Simulation summary

tetragonal Cu₃AlTe₂I₂ in P-4m2 | Meep, on r²SCAN with the gap of HSE06 | extinction ratio of the wire grid at 248 nm 46.7 dB | wire-grid transmission for the passed polarisation at 248 nm 38 %
orthorhombic ZrNb₂ON₄ in Cmc2₁, gap: HSE06, wavelength: 248, period: 100, width: 30, height: 150 | Meep, on r²SCAN with the gap of HSE06 | extinction ratio of the wire grid at 248 nm 51.9 dB | wire-grid transmission for the passed polarisation at 248 nm 40 %
monoclinic CuCoO₂ in C2/m | Meep, on r²SCAN+U with the gap of HSE06 | extinction ratio of the wire grid at 248 nm 9.8 dB | wire-grid transmission for the passed polarisation at 248 nm 64 %
rhombohedral tantalum diselenide in R-3m, gap: HSE06, wavelength: 248, period: 100, width: 30, height: 150 | Meep, on r²SCAN | extinction ratio of the wire grid at 248 nm 42.9 dB | wire-grid transmission for the passed polarisation at 248 nm 36 %
tetragonal La₂NiSe₂S₂ in I4/mmm | Meep, on r²SCAN with the gap of HSE06 | extinction ratio of the wire grid at 248 nm 39.1 dB | wire-grid transmission for the passed polarisation at 248 nm 33 %
tetragonal Mg₂CdTe₃ in P4₂/mmc | Meep, on r²SCAN with the gap of HSE06 | extinction ratio of the wire grid at 248 nm 38.4 dB | wire-grid transmission for the passed polarisation at 248 nm 43 %
trigonal In₃GaSe₄ in P3m1, gap: G0W0, wavelength: 248, period: 100, width: 30, height: 150 | Meep, on r²SCAN with the gap of G0W0 from r²SCAN | extinction ratio of the wire grid at 248 nm 42.8 dB | wire-grid transmission for the passed polarisation at 248 nm 37 %
cubic SrTiO3 in Pm-3m | Meep, on r²SCAN with the gap of HSE06 | extinction ratio of the wire grid at 248 nm 21.3 dB | wire-grid transmission for the passed polarisation at 248 nm 50 %